Computed values

Co2RuFeY4 (space group Pm) was studied in GGA-PBEsol, where its shortest bond length from Fe to its first coordination sphere equals 2.200 Å and its d_max from Fe to its first coordination shell equals 2.200 Å. Within r2SCAN+D3(BJ), C4H16Cl4FeN2 (space group P21/c) is found to have a shortest bond length from Fe to its first coordination sphere of 2.278 Å and a d_max from Fe to its first coordination shell of 2.319 Å. Within r²SCAN, CoFeY2Ge4 (space group C2) is found to have a shortest bond length from Fe to its first coordination sphere of 2.242 Å and a d_max from Fe to its first coordination shell of 2.372 Å. Within GGA-PBEsol, Fe2Pt3Ni2 (space group Cm) is found to have a shortest bond length from Fe to its first coordination sphere of 2.453 Å and a d_max from Fe to its first coordination shell of 2.751 Å. V2FeBaAgNaO8 (space group P3m1) (-1% biaxial strain in the (0001) plane) was studied in HSE06 (remark: doubtful: a missing or small moment may come from starting with too little spin, or none), where its shortest bond length from Fe to its first coordination sphere equals 1.975 Å and its d_max from Fe to its first coordination shell equals 1.979 Å. Within r²SCAN, FeLa2MgO6 (space group C2/m) (at 6 GPa) (remark: doubtful: the run may have ended in a false, metastable or unconverged electronic or spin state) is found to have a shortest bond length from Fe to its first coordination sphere of 1.863 Å and a d_max from Fe to its first coordination shell of 1.866 Å. Nb2FeS6 (space group Cm) was studied in HSE06+D3, where its shortest bond length from Fe to its first coordination sphere equals 2.299 Å and its d_max from Fe to its first coordination shell equals 2.302 Å. Within r²SCAN, Ni7Fe3 (space group C2/m) is found to have a shortest bond length from Fe to its first coordination sphere of 2.451 Å and a d_max from Fe to its first coordination shell of 2.613 Å. Within GGA-PBEsol, Ni2PtCo3FeMn (space group P2/m) is found to have a shortest bond length from Fe to its first coordination sphere of 2.499 Å and a d_max from Fe to its first coordination shell of 2.542 Å. Within GGA-PBEsol, Fe7Al2 (space group P-3m1) (at 10 GPa) (remark: doubtful) is found to have a shortest bond length from Fe to its first coordination sphere of 2.303 Å.